Calculated properties

Crystal & Symmetry & Theory & Remark & Result \\
\hline
rhombohedral Al3 Ga2 N3 P2 & R3m & SCAN & - & calculated band gap 0.00 eV \\
monoclinic Al2 Ga1 Mg2 & P2/m & AM05 & doubtful: it includes the strain energy of another functional's geometry & formation energy -0.01 eV/atom \\